DFT results

trigonal CaSnCl$_{6}$ [P312] by PBEsol (remark: doubtful) -> hole mass (harmonic mean over directions) 4.264 m_e
cubic PtAg$_{3}$ [Pm$\bar{3}$m] by r2SCAN (remark: without LO-TO splitting) -> highest zone-center phonon 177 cm⁻¹
orthorhombic ZnSiN2 [Pna21], +4.5% shear strain between [001] and [100] by mBJ -> electron effective mass 0.37 electron masses
rhombohedral IrAsF$_{6}$ [R$\bar{3}$] by SevenNet-0 (machine-learned potential) -> lowest optical phonon at the zone centre (negative if imaginary) -120.0 cm⁻¹